DFT results

zirconium platinum silicide (ZrPtSi) (space group #62), neutral Zr self-interstitial (Zr_{i}), supercell size: 24 atoms, reference: pure elements; DFT (PBE); defect formation energy 7.8 eV